DFT results

compound	space group	method	mean atomic volume [Å3/atom]
Ti3GaN2	P63/mmc	PBEsol	11.5
H<sub>8</sub>Hf<sub>3</sub>Zr	I4/mmm, #139	OFR2	8.6
Hf2S3Se	Pm	PET-MAD-S 1.6+D3(BJ) (machine-learned potential)	23.1
Ag2SbAlSe4	I-4	PBEsol	26.9